yttrium platinum silicide (YPtSi) (P2$_1$3) was studied in r²SCAN, where its volume per atom equals 20.4 Å³ per atom.